crystal & space group & method & remark & total energy with respect to the P6422 structure [meV per atom] \\
\hline
rutile SnO$_{2}$ & - & DFT-PBEsol & - & -483.2 \\
hexagonal WSi$_{2}$ & P6/mmm & DFT-PBEsol & doubtful: it includes the strain energy of another functional's geometry & 615.5 \\